| formula | symmetry | system | method | remark | result |
|---|---|---|---|---|---|
| amorphous oxide of Ga and Zn in the atomic ratio 1:1 | - | O atom (of a hydroxyl; neighbours Zn at 1.96 Å (which has 4 O), Zn at 2.04 Å (4 O), Zn at 2.12 Å (4 O); H at 0.979 Å; 0.98 Å from the defect) at interstitial H (charge +1; as a hydroxyl; nearest metals Zn at 2.4 Å, Zn at 2.4 Å, Zn at 2.6 Å, Ga at 2.7 Å and Zn at 2.7 Å), 1 eV broadening applied, energy calibrant: measured ZnO peak | r²SCAN with half a core hole | such values missed their lab check; a learned potential made the glass; includes a lasting rearrangement of the glass | oxygen K-edge XAS onset (0.25 Mb cross-section threshold) 534.17 eV; intensity-weighted mean energy of the O K-edge absorption (528–548 eV) 540.20 eV; O K-edge XAS peak position (1st of 2 peaks) 539.6 eV; energy of the 2nd of 2 peaks in the O K-edge XANES 543.0 eV |
| atomic H adsorbed on Al-terminated RuAl(100) precovered with 1.9 chd per nm² | - | 1.61 nm² cell, chd: 1,3-cyclohexadiene | rev-vdW-DF2 | the program warned about an electronic state | net Bader charge of the adsorbate -0.39 e; ΔWF on adsorption -0.03 eV; highest-frequency harmonic mode of the adsorbate 1749 1/cm |
| orthorhombic HfO2 | Pca2_1 | polar orthorhombic structure with a > c > b, pulled along [010], all other stress components relaxed to zero | RPBE | not checked against measurements | critical engineering strain ε_c at peak tensile stress 12.5 % |
| α-cristobalite SiO2(101) with 4.9 single silanols per nm² | - | band of the C-C stretch of CH3 bonded to C (the lower in wavenumber of 2 such; 2 modes per cell) at the reacting site after the step O-SiMe3* + [AlMe2(OiPr)]2 → O-Al2Me3(OiPr)2* + SiMe4 (earlier: SiMe3(NMe2) binds at O-H and loses NMe2 as HNMe2), 1.6 nm² cell | PBEsol | the product may have lower forms | average interatomic distance in the bonds that stretch 1.514 angstrom |
| reaction Ni(dmap)2* → Ni(CH3N(CH3)CH2C(CH3)O)(dmap)* + H* on Al/Ni-terminated NiAl(110) precovered with 4.9 C2H5 per nm² | - | 1.64 nm² cell, dmap: 1-dimethylamino-2-propoxide | rev-vdW-DF2 | the barrier may be too high, as the path starts above the reactants' lowest state | C-H bond length in the transition state (breaking bond) 1.95 angstrom; transition-state imaginary-mode wavenumber with immobile slab atoms, sign dropped 162 1/cm; net Bader charge of the adsorbate at the transition state 0.26 e; ZPE difference between transition state and initial state -0.19 eV |
| amorphous In-Ga-Zn oxide (In:Ga:Zn = 2:3:1) | - | Ga atom (bonded to 4 O; 3.43 Å from the defect) at an O vacancy holding one H (charge +1; as H on metal; the missing O was bonded to 2 In and 2 Ga; nearest metals Ga at 1.9 Å, Ga at 2.4 Å, In at 2.4 Å, In at 2.8 Å and In at 3.4 Å) | HSE06 on r²SCAN geometries | such values missed their lab check; a learned potential made the glass | ⁷¹Ga quadrupole coupling constant (C_Q) 12.0 MHz |
| a 3-atom Au cluster on β-Si3N4(10-10) with 4.5 NH2 and 4.5 NH per nm² | - | lowest form found, unreacted with the surface | r²SCAN+rVV10 | this method missed its lab check; may include a change of the surface itself | energy gain per atom on clustering of isolated adatoms (positive if clustering is favourable) 1.14 eV; single-atom removal energy, referenced to an isolated adatom on the surface 0.80 eV; formation energy per metal atom (reference: bulk metal) 1.30 eV; cluster binding energy per atom with respect to atoms in vacuum (> 0 if bound) 2.51 eV |
| crystalline GaAlAs2 (P-4m2) with 3.4×10²⁰ cm⁻³ of Si impurities at 3.12% Al-site occupancy | - | ordered alloy supercell, periodic charge-neutral doping, pristine r2SCAN lattice constants, SOC not included | LAK on r²SCAN geometries | not checked against measurements; the sampled k-points may miss some valleys | E_F − E_C (undoped host with the same number of electrons in jellium) 0.313 eV |
| wurtzite AlN | - | Al-site Os, μ_tot(q = +3) = 2 μB, μ_tot(q = +2) = 1 μB | DD-r²SCAN | - | ΔQ (+3/+2) 1.86 amu^½ Å; ΔR_max between charge states +3 and +2 0.11 angstrom |
| Ge-I | - | Ti interstitial, at the measured lattice, charge +1, spin 3/2, about Td symmetry, nucleus: Ge with 4 Ge at 2.45 Å, 8.49 Å from the atom with the most spin, mean of 12 alike | r²SCAN on HSE06 geometries | - | net spin within the atom's Voronoi cell 0.002 electrons |
| Mo-site-doped 2H-MoSe2 (P63/mmc) with an atomic ratio V/(Mo + V) of 4.17% (6.7×10²⁰ cm⁻³) | - | bulk layered compound, periodic impurities in the neutral charge state, lattice vectors from r2SCAN+rVV10 before doping, SOC off | HSE06 on r²SCAN+rVV10 geometries | not checked against measurements | doped-to-undoped band velocity ratio at the Fermi surface, corrected for supercell band folding 0.95; Bloch spectral weight of the unfolded band at the Fermi level E_F 78 %; V character of the band at the Fermi surface 11 %; pre-doping band weight on the replaced atom at E_F 3.2 % |
| subsurface interstitial C under the Al-terminated Al3Ti(110) surface | - | 1.4 C atoms/nm², most stable site up to 2.15 Å deep | rev-vdW-DF2 | - | lowest of three vibrational eigenfrequencies with only the C atom free to move 423 1/cm; frequency ν of the second stiffest of the three localized C modes with the host held fixed 601 1/cm; C vibrational frequency (highest of three modes, frozen lattice) 642 1/cm |
| amorphous In-Ga-Zn-O (In:Ga:Zn = 2:1:1) | - | O atom (bonded to 1 In, 2 Ga and 1 Zn at 1.92 to 2.29 Å), melt-quench model no. 8, without defects | r²SCAN | such values missed their lab check; a learned potential made the glass | ¹⁷O quadrupolar coupling constant C_Q 1.49 MHz; EFG asymmetry parameter η 0.87 |
| monoclinic Ga2O3 | - | Ga-site Sn next to O-site C, q = +1, sites: O (3 Ga at 1.84–1.94 Å) and Ga (6 O at 1.94–2.07 Å) | r²SCAN | - | net atomic charge from Bader analysis for one O atom 3.2 Å from the center of the defect -1.30 e; net atomic charge from Bader analysis for one Ga atom 3.3 Å from the center of the defect 2.00 e; O Bader charge (mean of 2 atoms, 3.7 Å from defect centre) -1.30 e; net atomic charge from Bader analysis for one Ga atom 4.0 Å from the center of the defect 1.97 e |
| cubic In2O3 | - | O-site N, charge +2, spin 1/2, about C1 symmetry, nucleus: O with 4 In at 2.09 to 2.29 Å, 3.23 Å from the atom with the most spin | PBEsol on HSE06 geometries | - | isotropic hyperfine parameter a for ¹⁷O -6.89 MHz; ¹⁷O anisotropic HFCC A_aniso (A∥ = A_iso + 2A_aniso) -5.13 MHz; ¹⁷O NQCC -1.33 MHz; net spin within the atom's Voronoi cell 0.032 electrons |
| one F atom on free-standing graphene with a divacancy rebuilt as three pentagons and three heptagons | - | at the maximum of the minimum-energy path through the sheet | RPBE-D3(0) on r²SCAN+rVV10 geometries | bonds of the sheet break open; the spin state depends on the k-mesh | total spin moment M_s 0.00 Bohr magnetons |
| nonpolar orthorhombic Pbcn Hf0.5Zr0.5O2 co-doped with 3.12% La on the cation sublattice and 1.56% H on the anion sublattice | - | no applied stress, one SQS realization with cell contents Zr16Hf15LaO63H | r²SCAN+rVV10 | not checked against measurements | energy referenced to the polar Pca21 structure 87.2 meV per formula unit |
| elementary step Ti(C6H6)2* → Ti(C6H6)* + C6H6* on Ti5Si3(0001) with mixed Si/Ti termination | - | - | r²SCAN+rVV10//rev-vdW-DF2 | the same calculation in rev-vdW-DF2 missed its lab check; run without spin, with rev-vdW-DF2's change with spin added | forward activation barrier from the adsorbed reactant 0.72 eV; transition-state level on the energy profile, with the gas-phase reactant as zero -1.98 eV |
| α-Al2O3 | - | Si interstitial, direction-averaged, q = +2, n_def = 1e20 cm⁻³, carrier-phonon scattering not included | PBEsol (partly with r²SCAN force constants) + T-matrix and Boltzmann transport | the same calculation in r2SCAN missed its lab check on dopants that give free carriers; the defect's scattering is probably a little low | lattice thermal conductivity (LTC) at T = 200 K 37.3 W/mK; lattice thermal conductivity (LTC) at T = 400 K 18.3 W/mK; lattice thermal conductivity (LTC) at T = 600 K 12.9 W/mK |
| hexagonal La2O3 | - | vacant O site next to La-site Si, q = +3, O sites with O–La = 2.73 Å (×6) and O–La = 2.37–2.45 Å (×4), respectively | r²SCAN | - | net atomic charge from Bader analysis for one La atom 3.5 Å from the center of the defect 2.10 e; net atomic charge from Bader analysis for one La atom 3.6 Å from the center of the defect 2.08 e; net atomic charge from Bader analysis for one O atom 3.8 Å from the center of the defect -1.37 e; net atomic charge from Bader analysis for one La atom 3.9 Å from the center of the defect 2.10 e; net atomic charge from Bader analysis for one O atom 4.3 Å from the center of the defect -1.37 e; net atomic charge from Bader analysis for one O atom 4.5 Å from the center of the defect -1.55 e |
| rhombohedral perovskite LaAlO3 | - | H interstitial next to Al-site Si, defect charge of 0 | r²SCAN | - | net atomic charge from Bader analysis for one O atom 1.1 Å from the center of the defect -1.50 e; net atomic charge from Bader analysis for one O atom 1.7 Å from the center of the defect -1.56 e; net atomic charge from Bader analysis for one O atom 2.2 Å from the center of the defect -1.56 e; La Bader charge (mean of 2 atoms, 2.4 Å from defect centre) 2.08 e; net atomic charge from Bader analysis for one O atom 2.5 Å from the center of the defect -1.56 e; net atomic charge from Bader analysis for one Al atom 2.7 Å from the center of the defect 2.51 e |
| amorphous In-Ga-Zn-O (In:Ga:Zn = 3:2:1) | - | In atom (bonded to 5 O at 2.08 to 2.18 Å), melt-quench model no. 3, without defects | HSE06 on r²SCAN geometries | such values missed their lab check, which had only other elements; a learned potential made the glass | QCC C_Q for In-115 162 MHz |
| amorphous InGaZnO4 of low density (4.75 g/cm³) | - | O vacancy holding one H (charge 0; as H on metal; the missing O was bonded to 1 Ga and 2 Zn; nearest metals Ga at 1.7 Å, Zn at 2.8 Å, Zn at 2.8 Å, In at 3.0 Å and In at 3.6 Å) | HSE06 | not checked against measurements; a learned potential made the glass | relative energy E_rel (zero at the mean of the two neighboring charge states, positive for a never-stable form) 1.08 eV |
| Si(100)-(2×1), with one F on each dimer atom | - | surface Si atom (bonded to F and 2 Si, and to C of the adsorbate; 1.4 Å below the adsorbate-free surface's top heavy atom) beside reacted HCOOH (inserted into a surface Si-Si bond), coverage 0.85 per nm² | r²SCAN ΔSCF on r²SCAN+rVV10 geometries | other products may be lower | binding energy E_b of the silicon 2p3/2 level with respect to the vacuum level of the surface without adsorbates (calibrated to one measured line) 106.93 eV; Si 2p3/2 binding energy shift relative to the substrate peak 1.39 eV; initial-state contribution to the substrate-referenced silicon 2p3/2 binding-energy shift 0.72 eV; relaxation contribution to the Si 2p3/2 chemical shift with respect to the substrate peak 0.67 eV |
| (100) surface of HfF4 | - | reaction Hf(NH2)4* → Hf vacancy + Hf(NH2)4(g) at a top Hf atom (originally bonded to 6 F), surface unit cell of 1.52 nm² | HSE06-D3(BJ)//r²SCAN+rVV10 | not checked against measurements | desorption energy (E_des) of the etch product 4.57 eV |
| HfO2 on GaAs(110) | - | As dangling bond (backed by three Ga) (charge 0; spin moment 1 μB; 1.1 Å into the GaAs from the interface; nearest its centre are As at 0.0 Å, Ga at 2.4 Å and Ga at 2.5 Å) in a stack | PBEsol on HSE06 geometries | atoms' shifts narrowly missed their lab check; one small model of the interface | initial-state As 3d XPS shift produced by the defect at a single atomic site 0.0 Å from its center -0.06 eV; initial-state Ga 2p XPS shift produced by the defect at a single atomic site 2.4 Å from its center -0.09 eV; mean initial-state Ga 2p core-level shift (CLS) in binding energy due to the defect for 2 atoms at 2.5 Å from its centre -0.04 eV; initial-state O 1s XPS shift produced by the defect at a single atomic site 3.1 Å from its center -0.08 eV; initial-state O 1s XPS shift produced by the defect at a single atomic site 3.5 Å from its center -0.03 eV; initial-state O 1s XPS shift produced by the defect at a single atomic site 3.6 Å from its center -0.05 eV |
| gas-phase dissociation SbMe2(OSiMe3) → SbMe(OSiMe3) + CH3 | - | - | B2GP-PLYP-D3(BJ)//ωB97X-D3(BJ) | not checked against measurements | ΔE_diss(0 K) 2.47 eV |
| uncovered GaN(10-10) | - | band of the rock of CH3 bonded to N (mixed with the antisymmetric N-C stretch of CH3 bonded to N; the 2nd highest in wavenumber of 3 such; 10 modes per cell) at the reacting site after the step Hf(NMe2)4 → Hf(NMe2)3* + NMe2*, 1.0 nm² supercell | PBEsol | the product may have lower forms | mean harmonic wavenumber weighted by IR intensity 1111 1/cm |
| sphalerite ZnSe | - | H interstitial next to a vacant Se site, charge +1, atom: Zn with 3 Se at 2.37 Å, 3.0 Å from the defect | r²SCAN ΔSCF | such values missed their lab check, which had only other elements | Zn 2p core-level binding energy shift from the defect-free crystal 0.91 eV; initial-state component of the zinc 2p XPS chemical shift, referenced to the defect-free host 0.86 eV; final-state contribution to the Zn 2p core-level shift relative to the perfect crystal 0.05 eV |
| gaseous MgCp(SiMe3) | - | name: (cyclopentadienyl)(trimethylsilyl)magnesium | ωB97X-D3(BJ) | - | Hirshfeld charge on Mg 0.42 e; net Hirshfeld charge on the C₅H₅ ligand -0.22 e; total Hirshfeld charge on trimethylsilyl (SiMe3) -0.20 e |
| Sr substituting for Hf in a stack of monoclinic HfO2(010) sandwiched between Mo(110) electrodes with 5.6 extra O atoms/nm² | - | at interface 1, 2.9 Å from the electrode's outer plane, bonded to 7 O, 9.4×10¹³ per cm² | r²SCAN | one site in one model | number of electrons the electrode gains from the defect, from Bader analysis -0.84; nearest-neighbour distance of the Sr atom (Sr–O) 2.330 angstrom; QTAIM atomic charge of Sr 1.57 e |
| free-standing (-111) slab of monoclinic (P21/c) Hf0.5Zr0.5O2 with 6 cation layers | - | Hf and Zr in alternate planes, with 2 H2O taken up on each face, doped with 1 Si for Hf per 44 Å² cell, dopants in the second cation layer at the face with the higher vacuum level before doping | r²SCAN+rVV10 | not checked against measurements | Si dopant formation energy with α-cristobalite as the source and m-HfO2 as the sink 1.702 eV per Si |